Calculated properties

Crystal & Symmetry & System & measured & Method & Result \\
\hline
Si2CGe & P3m1 & - & - & DFT-PBE & lattice parameter a 3.461 Å; c-axis lattice parameter 5.955 Å; crystal density 3.784 g/cc; mean nearest-neighbour distance 2.048 Å; shortest interatomic distance d$_{min}$ 1.920 Å \\
YBr$_{3}$ & #12 & - & YBr3 (FeCl3 type, R-3): density 3.95 g/cm³ & PBE+D3(BJ) & lattice parameter a 7.058 Å; lattice parameter b 12.19 Å; c-axis lattice parameter 6.789 Å; crystal density 3.982 g/cc; mean nearest-neighbour distance 2.793 Å; angle between the a and c axes of the conventional cell 110.2 deg \\
PbSnSTe & #160 & I$_{Te}$ defect, 1-in-7 replacement & - & DFT-PBE & lattice parameter a 4.410 Å; c-axis lattice parameter 21.67 Å; average bond length at the dopant site (6 nearest neighbors) 3.398 Å; lattice volume change on a per-atom basis 1.292 % \\
ordered Hf$_{0.5}$Ti$_{0.5}$GeSi & #22 & Sc$_{Hf}$ defect, doped with 25% scandium & - & DFT-r2SCAN & lattice parameter a 5.025 Å; lattice parameter b 8.626 Å; c-axis lattice parameter 8.833 Å; average bond length at the dopant site (10 nearest neighbors) 2.800 Å; lattice volume change on a per-atom basis 0.300 % \\